First-principles data

According to HSE06, monoclinic Gd$_7$TmMo$_{12}$O$_{48}$ (gadolinium thulium molybdenum oxide) in Cm, monoclinic (remark: 4f levels left out) has a calculated VBM–CBM gap of 5.03 eV.